Compound; Symmetry; System; Theory; Result
wurtzite aluminium nitride; -; defect pair of a zinc atom occupying an aluminum lattice site and an yttrium atom occupying an aluminum lattice site (Zn_Al–Y_Al), charge 0, spin 1/2, about Cs symmetry, nucleus: Al with 4 N at 1.85 to 1.91 Å, 3.38 Å from the atom with the most spin, mean of 2 alike; DD-PBE0 on HSE06 geometries; N↑ − N↓ in the atom's Voronoi cell -0.002 electrons
4H-carborundum; P6_3mc; vanadium atom occupying a silicon lattice site, 4H polytype, charge -1, spin 1, on the quasi-cubic site of Si, about C3v symmetry, nucleus: Si with 4 C at 1.85 to 1.91 Å, 3.14 Å from the atom with the most spin, mean of 3 alike; DFT-HSE06; "N↑ − N↓ in the atom's Voronoi cell 0.008 electrons; atomic s spin population ρ_s (PAW sphere) 0.003 electrons; l = 1 component of the spin population in the atom's PAW sphere 0.004 electrons"